MgZnSb4 (F222, no. 22)
functional: hybrid DFT (HSE06)
calculated least direct gap: 1.14 eV

Ta2Zn3Al14Ge (R-3m, no. 166)
functional: DFT (r2SCAN)
mean ε2 of the transitions between bands from 800 to 2500 nm: 128.0
mean absorption of a small sphere in water from 700 to 1350 nm: 1.3 μm² per μm³
mean absorption of a small sphere in water from 400 to 700 nm: 6.0 μm² per μm³

In3O (P-3m1, no. 164), spin-orbit: if heavy
functional: r2SCAN with the coupling to phonons
Sommerfeld coefficient γ in r2SCAN, with any correction for spin-orbit coupling: 7.36 mJ/(mol K²)

CaCoIn4 (Pmma, no. 51)
functional: DFT (r2SCAN)
density: 6.95 g/cm³
energy above competing phases: 57 meV/atom
cohesive energy: 2.97 eV/atom
states at Fermi level: 0.26 per eV per atom

Sb2Se3 (C2/m, no. 12), temperature: 600, bands: hse06, carriers: electrons, doping: 19
functional: AMSET without the carriers' screening of phonons (r2SCAN's bands fitted to HSE06's, with spin-orbit coupling)
Seebeck coefficient with 10¹⁹ electrons per cm³ at 600 K by AMSET: -308 μV/K
peak power factor with electrons at 600 K by AMSET: 21.3 μW/(cm K²)
peak power factor with electrons at 600 K by AMSET along the best axis: 35.9 μW/(cm K²)
ratio of the best axis's peak power factor with electrons at 600 K by AMSET to the worst axis's at that doping: 2.8
peak figure of merit with electrons at 600 K for an assumed lattice: 0.69

Bi2Sb2C3H6Te5Cl2 (P-1)
functional: rev-vdW-DF2
formation energy: -0.28 eV/atom

PbBiTeI3 (P-4m2, no. 115), (100) surface plane
functional: r2SCAN+rVV10
surface energy: 0.27 J/m2

BaAgP3 (R-3m)
functional: DFT (LDA)
net magnetic moment: 0.00 μB/atom

CdAlSiAs3 (Cm, no. 8)
functional: r2SCAN+rVV10
volume: 23.4 Å³/atom

CoTiTa2O8 (Cmmm, no. 65)
functional: r2SCAN+U
shear modulus: 99 GPa
Young's modulus: 256 GPa

MgCu9Sn2 (P-4m2)
functional: DFT (r2SCAN)
volume: 13.8 Å³/atom

Fe2Pt2O7 (P2_1/c, no. 14)
functional: r2SCAN+U
largest atomic moment: 3.85 μB
magnetisation: 0.00 T
lead of parallel spins over the best other order: -111 meV per magnetic atom

Sc5GeSe5 (C2/m), (001) surface
functional: DFT (r2SCAN)
surface energy: 0.72 J/m2

Nd3CuO (Cmcm)
functional: DFT (r2SCAN)
remark: 4f moments left out
largest atomic moment: 0.03 μB
magnetisation: 0.03 T
size of the spin polarisation at Fermi level: 2 %

NaCuO2 (Amm2, no. 38)
functional: r2SCAN+U
formation energy: -1.12 eV/atom

SbTe4 (C2/m)
functional: DFT (r2SCAN)
spin polarisation of the current, negative for the minority spin: 0.00 %
lowest plasma frequency of any direction: 4.05 eV
highest plasma frequency of any direction: 5.32 eV
resistivity times mean free path: 19.2 10⁻¹⁶ Ω m²
resistivity times mean free path, along the best axis: 15.8 10⁻¹⁶ Ω m²
resistivity times mean free path, along the worst axis: 22.6 10⁻¹⁶ Ω m²